DFT results

An O atom (bonded to 3 In and 1 Zn at 2.00 to 2.17 Å) in amorphous InGaZnO4 of low density (5.53 g/cm³) (defect-free, quenched sample 1) was studied in HSE06 on r2SCAN geometries (remark: such values missed their lab check; a learned potential made the glass; the sign means little, as η is near 1), where its ¹⁷O quadrupolar coupling constant C_Q equals 1.79 MHz.